Task: estimate the RPBE//rev-vdW-DF2 result for surface-bound SiBrCl3 on silicon-terminated C54-TiSi2(111) (remark: the same calculation in rev-vdW-DF2 missed its lab check).
Answer: energy of adsorption (negative = exothermic) 0.23 eV and ΔEf [HCl(g)/SiH4(g)/HBr(g)/H2(g) reference] -2.48 eV

Q: What does RPBE-D3//r2SCAN+rVV10 give for SiF4 adsorbed on hydroxylated bixbyite Y2O3(111), with 3.1 bridging OH per nm² (coverage 0.52 per nm², intact) (remark: not checked against measurements)?
A: The adsorption energy, defined as E(adsorbate/surface) − E(surface) − E(free adsorbate) is -1.78 eV.

Task: estimate the r2SCAN+rVV10 result for adsorption structure of PH3 on bare, non-hydroxylated β-Mo2N(001) (not dissociated, surface concentration 0.69E14 cm-2) (remark: this method missed its lab check; the surface is metastable, as it has a lower form; at best metastable, as a reacted form is lower in r2SCAN+rVV10).
Answer: adsorption energy, defined as E(adsorbate/surface) − E(surface) − E(free adsorbate) -1.29 eV

Q: What does vdW-DF2 give for SiMe3(NMe2) adsorbed on Mo(110), with half a layer of O in threefold hollows (2×1) (coverage 0.89 per nm², intact) (remark: not checked against measurements)?
A: The adsorption energy, defined as E(adsorbate/surface) − E(surface) − E(free adsorbate) is -0.72 eV.

Q: What does optB88-vdW//rev-vdW-DF2 give for W(110) with adsorbed WOF (remark: the same calculation in rev-vdW-DF2 missed its lab check)?
A: The energy of adsorption (negative = exothermic) is -6.30 eV and the E_f (vs. W(s), HF(g), H2O(g), H2(g)) is -2.51 eV.

Task: estimate the vdW-DF2 result for benzotriazole adsorbed on bare Ru(0001) (not dissociated, surface concentration 0.99E14 cm-2) (remark: the same calculation in r2SCAN+rVV10 missed its lab check).
Answer: adsorption energy, defined as E(adsorbate/surface) − E(surface) − E(free adsorbate) -0.61 eV

Task: estimate the r2SCAN+rVV10 in VASP result for AlMe3 adsorbed on amorphous Si3N4 with 4.3 F and 4.3 NH per nm² (not dissociated, surface concentration 0.86E14 cm-2) (remark: not checked against measurements; one small patch, and a learned potential made the glass; counts from the monomer, though the vapour can be largely dimers; the surface is metastable, as it has a lower form).
Answer: adsorption energy, defined as E(adsorbate/surface) − E(surface) − E(free adsorbate) -1.09 eV

Task: estimate the r2SCAN+rVV10//rev-vdW-DF2 result for Al(CH3CH(CH2)CH3)I2/Al3Ta(110) (Al-terminated) (remark: the same calculation in rev-vdW-DF2 missed its lab check).
Answer: energy of adsorption (negative = exothermic) -2.42 eV and E_f (vs. Al(s), CH4(g), HI(g), H2(g)) -1.57 eV